HSE06 run on Mg3Hf4Zr2 (P-1) finished: ΔE_f = 0.03 eV per atom
PET-OMAD-S (machine-learned potential) run on hexagonal potassium antimonide finished: bulk modulus B_0 = 12 GPa
PET-OMAD-S (machine-learned potential) run on PdGaSn (F-43m) finished: volume = 19.6 Å3/atom
HSE06 run on ScRhPtSn (I-4m2) finished: average DOS within approximately ±0.2 eV of the Fermi level = 0.182 states/eV per atom, mean carrier speed at the Fermi energy = 4.818 10⁵ m/s
PBEsol run on Fe2P-type Pt2Ge (P-62m) finished: volume = 15.2 Å3/atom
optB86b-vdW run on CaYGaSi (Amm2) finished: volume = 23.2 Å3/atom
r²SCAN run on Be2Hg4TeSe5 (Cm), (001) biaxial strain, ε = -3% finished: strain energy = 15.71 meV/atom, ⟨σ_∥⟩ (tension positive) = -3.331 GPa
r²SCAN+rVV10 run on ScAlIn (F-43m) finished: average DOS within approximately ±0.2 eV of the Fermi level = 0.622 states/eV per atom, mean carrier speed at the Fermi energy = 4.571 10⁵ m/s
MACE-MPA-0 (machine-learned potential) run on AgPdP (F-43m) finished: softest optical mode frequency at q = 0 (negative if unstable) = 99.35 cm-1
SCAN+rVV10 run on CdHfN2 (R-3m), -1.6% biaxial strain in the (0001) plane finished: strain energy = 9.826 meV/atom, ⟨σ_∥⟩ (tension positive) = -7.756 GPa
HSE06 run on Mg3Sc2Au2Zn (P-4m2) finished: volume = 18.8 Å3/atom
HSE06 run on Ni2CoGa (F-43m) finished: volume = 11.7 Å3/atom
HSE06 run on BaCdSn2Se4 (C2/m) finished: calculated direct band gap = 1.688 eV, hole effective mass (harmonic mean over directions) = 0.426 m_e
LDA run on Ag3InAl2Se6 (I-4) (remark: doubtful: it includes the strain energy of another functional's geometry) finished: ΔE_f = -0.48 eV per atom
PET-OMAD-S (machine-learned potential) run on half-Heusler LuPtBi finished: volume = 23.8 Å3/atom
PET-MAD-S 1.6 (machine-learned potential) run on La4SnP (P4/mmm) finished: bulk modulus B_0 = 53 GPa